Calculated properties

crystal	theory	remark	reaction energy (each species adsorbed separately) [eV]
the reaction Co(CH3N(CH3)CH2CHN(CH3)CH3)* → Co* + CH3N(CH3)CH2CHN(CH3)CH3* on Al/Co-terminated CoAl(110)	rev-vdW-DF2	this method puts whole depositions too far uphill; the program warned about an electronic state	0.14